First-principles data

| formula | space group | method | volume [Å³/atom] |
|---|---|---|---|
| rhombohedral AuF6Ir | R-3 | BLYP | 16.0 |
| BeSn2ZnTe4 | C2/m | PBEsol | 25.4 |